Task: estimate the r2SCAN result for the (100) surface of Hf3Si (space group Pm-3m) (ending in HfSi over 2 Hf and, on the other side, ending in 2 Hf over HfSi).
Answer: mean specific surface energy 1.78 J/m^2 and average of the principal surface stresses (mean of both faces, tension positive) 3.0 N/m

Task: estimate the r²SCAN with HSE06 band edges result for In on Sc's site in Cu2ScInO4 (space group P-3m1) (in the growth that favours it most).
Answer: ΔHf (EF = E_VBM + Eg/2) 0.28 eV

Task: estimate the r²SCAN+rVV10 result for the BaGeS₃ (101̄) surface (space group P2₁/c) (BaS-terminated, with S beneath).
Answer: outward shift δz of outer Ba atoms with respect to mid-slab -0.47 Å and outward shift δz of outer S atoms with respect to mid-slab -0.05 Å

Q: What does HSE06 give for a substitutional C impurity at the O site in rutile germanium dioxide (space group P4₂/mnm) (remark: further charges may be stable)?
A: The E(0/1−) - E_VBM is 2.17 eV and the E_CBM - E(0/1−) is 1.56 eV.

Task: estimate the r2SCAN result for the (001) surface of Mn2Fe (space group C2/c) (ending in Mn2Fe over Mn2Fe).
Answer: work function φ 4.64 eV

In experiments on TiO2 (anatase, I41/amd), the ionisation energy is 7.3 eV (valence band maximum relative to vacuum).
Task: estimate the r2SCAN result for the (021) surface plane of brookite (titanium dioxide) (terminated by 2 O, with Ti₂O beneath, from the bulk band edges).
Answer: VBM depth below vacuum 7.65 eV

Q: What does r²SCAN with HSE06 band edges give for a substitutional K impurity at the Ba site in Sc₄Ba₃O₉ (space group R3̄m) (Wyckoff site 6c, atomic coordinates 0, 0, 0.42) (remark: further charges may be stable)?
A: The emission linewidth at 300 K for electron capture by the 0 charge state is 0.71 eV.

Task: estimate the HSE06 result for the C₄H₁₄CdCl₄N₂ (001) surface (space group P2₁/c) (HCl-terminated, with H beneath, from the bulk band edges).
Answer: CBM depth below vacuum 2.97 eV